First-principles data

| Formula | Symmetry | Method | Result |
|---|---|---|---|
| HfAu5Zn4 | P4/mmm | MACE-MPA-0 (machine-learned potential) | Hill shear modulus 25.87 GPa; E$_{Hill}$ 72.35 GPa; elastic constant C$_{11}$ 130.7 GPa; elastic constant C$_{12}$ 114.2 GPa; elastic constant C$_{13}$ 110.2 GPa; elastic constant C$_{33}$ 136.5 GPa |
| trigonal SrTeWO$_6$ | P3 | r2SCAN meta-GGA | Hill shear modulus 26.22 GPa; E$_{Hill}$ 67.79 GPa; elastic constant C$_{11}$ 131.2 GPa; elastic constant C$_{12}$ 79.87 GPa; elastic constant C$_{13}$ 28.80 GPa |
| tetragonal intermetallic Y$_2$Sn | P4/nmm | PET-MAD-S 1.6 (machine-learned potential) | Hill shear modulus 34.47 GPa; E$_{Hill}$ 85.89 GPa; elastic constant C$_{11}$ 91.18 GPa; elastic constant C$_{12}$ 39.51 GPa; elastic constant C$_{13}$ 28.71 GPa; elastic constant C$_{33}$ 134.5 GPa |
| trigonal ZrSi$_3$CGe$_3$ | P3m1 | PET-OMAD-S (machine-learned potential) | Hill shear modulus 39.48 GPa; E$_{Hill}$ 103.8 GPa; elastic constant C$_{11}$ 154.3 GPa; elastic constant C$_{12}$ 65.71 GPa; elastic constant C$_{13}$ 59.28 GPa; elastic constant C$_{33}$ 159.0 GPa |
| monoclinic Ga$_3$Al$_2$N$_2$As$_3$ | Cm | SevenNet-0 (machine-learned potential) | Hill shear modulus 27.24 GPa; E$_{Hill}$ 72.29 GPa; Hill-averaged Poisson ratio 0.327; polycrystalline longitudinal elastic wave velocity v$_l$ 4.712 km s⁻¹; polycrystalline shear wave velocity 2.390 km s⁻¹; θ$_D$^el 304.5 K |
| tetragonal AgLi$_2$PSe$_4$ | I$\bar{4}$2m | PET-MAD-S 1.6+D3(BJ) (machine-learned potential) | Hill shear modulus 13.31 GPa; E$_{Hill}$ 35.76 GPa; elastic constant C$_{11}$ 55.65 GPa; elastic constant C$_{12}$ 36.08 GPa; elastic constant C$_{13}$ 30.66 GPa; elastic constant C$_{33}$ 42.80 GPa |
| hexagonal intermetallic Zr$_5$Ta | P$\bar{6}$2m | EAM (force field) | Hill shear modulus 30.34 GPa; E$_{Hill}$ 82.90 GPa; elastic constant C$_{11}$ 139.7 GPa; elastic constant C$_{12}$ 91.93 GPa; elastic constant C$_{13}$ 71.15 GPa; elastic constant C$_{33}$ 184.2 GPa |
| Ti2RuNiAs2 | I-42d | MACE-MPA-0 (machine-learned potential) | Hill shear modulus 50.11 GPa; E$_{Hill}$ 136.3 GPa; elastic constant C$_{11}$ 225.8 GPa; elastic constant C$_{12}$ 136.0 GPa; elastic constant C$_{13}$ 129.4 GPa; elastic constant C$_{33}$ 222.6 GPa |
| tetragonal MgMn$_4$S$_4$Te | I$\bar{4}$m2 | MACE-MPA-0 (machine-learned potential) | Hill shear modulus 12.45 GPa; E$_{Hill}$ 34.07 GPa; elastic constant C$_{11}$ 65.49 GPa; elastic constant C$_{12}$ 27.99 GPa; elastic constant C$_{13}$ 38.35 GPa; elastic constant C$_{33}$ 48.87 GPa |
| TiV2TaC4 | P2/m | PET-OMat-S (machine-learned potential) | Hill shear modulus 176.7 GPa; E$_{Hill}$ 438.1 GPa; Hill-averaged Poisson ratio 0.239; polycrystalline longitudinal elastic wave velocity v$_l$ 8.052 km s⁻¹; polycrystalline shear wave velocity 4.713 km s⁻¹; θ$_D$^el 725.1 K |
| trigonal LaZrSbO$_6$ | P312 | r2SCAN meta-GGA | Hill shear modulus 55.76 GPa; E$_{Hill}$ 147.4 GPa; elastic constant C$_{11}$ 257.5 GPa; elastic constant C$_{12}$ 130.1 GPa; elastic constant C$_{13}$ 95.06 GPa |
| trigonal antimony(III) iodide (SbI$_3$) | P$\bar{3}$1m | rVV10 | Hill shear modulus 7.28 GPa; E$_{Hill}$ 18.78 GPa; elastic constant C$_{11}$ 30.33 GPa; elastic constant C$_{12}$ 10.21 GPa; elastic constant C$_{13}$ 8.11 GPa |